Task: estimate the r2SCAN+U+rVV10 result for Ni2CrO5 (space group I41/amd).
Answer: maximum on-site magnetic moment 1.61 μB, volume magnetization μ_0M 0.00 T and ferromagnetic stabilization energy relative to the lowest competing magnetic order -41 meV per magnetic atom

Q: What does r2SCAN+U give for FeRhO4 (space group I41md, no. 109)?
A: The maximum on-site magnetic moment is 3.71 μB, the volume magnetization μ_0M is 0.57 T, the unsigned degree of spin polarisation at E_F is 83 % and the ferromagnetic stabilization energy relative to the lowest competing magnetic order is 17.6 meV per magnetic atom.

Q: What does r2SCAN meta-GGA give for TlPdNb2O8 (space group P-1, no. 2)?
A: The maximum on-site magnetic moment is 0.55 μB, the volume magnetization μ_0M is 0.00 T and the ferromagnetic stabilization energy relative to the lowest competing magnetic order is -3 meV per magnetic atom.

Q: What does DFT (PBE) give for Cr(SO4)(OH) (space group Cc)?
A: The maximum on-site magnetic moment is 2.33 μB, the volume magnetization μ_0M is 0.00 T and the ferromagnetic stabilization energy relative to the lowest competing magnetic order is -18 meV per magnetic atom.